Simulation summary

According to DFT-LDA, a neutral Pt vacancy (7-fold site) in Ca3Pt7Al2 (space group C2/m) (36-atom cell, from the pure elements) (remark: doubtful: it includes the strain energy of another functional's geometry) has a defect formation enthalpy ΔHf of 2.6 eV. At the HSE06+BSE level, a (11-20)-oriented hexagonal lanthanum fluorosulfide surface (space group P-6m2) (d_slab = 4.1 Å) (remark: doubtful) shows a binding energy of the lowest Q = 0 exciton of 1.214 eV and an EX (lowest bright state) of 1.594 eV. At the r²SCAN level, P substituting for Te in Be2SeTe (space group I-42d) (1 in 16) shows an a of 5.388 Å, a unit-cell parameter c of 10.78 Å, an avg. dopant–NN distance (4 neighbors) of 2.151 Å and a volume change per atom of -1.234 %. At the HSE level, the (010) surface of Cd3S2Te (space group Imm2) (6.4 Å film) shows a calculated electronic band gap of 1.9 eV. At the r²SCAN level, a neutral Sb vacancy defect (VSb) (6-fold site) in monoclinic MnSb4Se7 (space group C2/m) (supercell of 36 atoms) (remark: not the ground state; doubtful: the moment doesn't fit the electron count, so bands are partly filled on this k-mesh) shows a total spin moment ms of the cell of 12.5 Bohr magnetons and a maximum local spin moment of 4.206 Bohr magnetons. According to HSE, the (10-10) surface of K2Mg2Si2O7 (space group P-31m) (4.4 Å film) has a calculated electronic band gap of 4.2 eV. At the r²SCAN+SOC level, Pt2PdAl (space group P4/mbm) shows a near-Fermi-level density of states (DOS, window half-width ≈ 0.4 eV) of 0.538 states/eV per atom. At the HSE level, Gd2TaNbO8 (space group P2) shows a total magnetic moment per atom of 1.2 μB per atom. At the HSE level, double perovskite LiLa2NbO6 shows a smallest interatomic separation of 1.972 Å. At the r²SCAN level, orthorhombic Ba2AuCu (space group Amm2) shows a volume of 33 Å³/atom. According to HSE, a (100)-oriented orthorhombic ZnInNO surface (space group Pca2_1) (d_slab = 11.7 Å) has a calculated electronic band gap of 1.4 eV. According to r²SCAN, a (010)-oriented orthorhombic strontium trisulfide surface (space group Aea2) (d_slab = 16.1 Å) has an ionization potential of 5.1 eV. At the SOGGA level, a Ti-for-Y substitution (TiY) (17-fold site) in tetragonal YSi3 (space group I4/mmm) (sublattice concentration 1/8) shows a substitution energy of 1.5 eV. According to r²SCAN+D3(BJ)-ATM, a neutral interstitial H atom (H_{i}) in orthorhombic Cs2TiP2 (space group Ibam) (supercell of 30 atoms) has a total spin moment ms of the cell of 1 Bohr magnetons and a maximum local spin moment of 0.436 Bohr magnetons. At the PET-OMat-S+D3(BJ) (machine-learned potential) level, tetragonal AgZnPS4 (space group I-4) shows a frequency of the lowest Γ-point optical mode (negative values denote imaginary frequencies) of 53.77 cm-1. At the r²SCAN+SOC level, the (100) surface of Nb6VPt (space group I4/mmm) (11.4 Å film) shows a work function φ of 4.4 eV.